{"formula": "MgHg2Zn3Te6", "sg": "P3m1", "case": "-1.2% uniaxial strain along [0001]", "xc": "vdW-DF3-opt1", "mean atomic volume [Å³/atom]": 31}
{"formula": "tetragonal CdRu2Hf", "sg": "P4/mmm", "xc": "rSCAN", "mean atomic volume [Å³/atom]": 16}
{"formula": "monoclinic GeSH2", "sg": "Cm", "xc": "rVV10", "mean atomic volume [Å³/atom]": 19}
{"formula": "CsK3AuCl3", "sg": "Pm-3m", "xc": "SCAN+rVV10", "mean atomic volume [Å³/atom]": 35}
{"formula": "tetragonal SnY2La", "sg": "P4/mmm", "xc": "rev-vdW-DF2", "mean atomic volume [Å³/atom]": 31}
{"formula": "orthorhombic ordered Al0.8Ga0.2N", "sg": "Immm", "case": "(001)-plane biaxial strain: -1.2%", "xc": "r2SCAN+D4", "mean atomic volume [Å³/atom]": 8}
{"formula": "RbKMgGeO4", "sg": "I-4", "xc": "r2SCAN+D3(BJ)-ATM", "mean atomic volume [Å³/atom]": 16}
{"formula": "triclinic ordered Mg0.5Cd0.5S", "sg": "P1", "xc": "WC", "mean atomic volume [Å³/atom]": 23}